compound  case  method  remark  min. d(B–O), adsorbate B to surface O [Å]  closest H···F hydrogen-bonding contact, surface O-H as donor [Å]  largest-magnitude change in B-F bond length on adsorption (signed) [Å]
amorphous SiO2 bearing 4.1 OH per nm², with adsorbed BF3  coverage 0.69 per nm², intact  r²SCAN+rVV10  one small patch, and a learned potential made the glass; the surface is metastable, as it has a lower form; at best metastable, as a reacted form is lower in r2SCAN+rVV10  1.59  1.88  0.101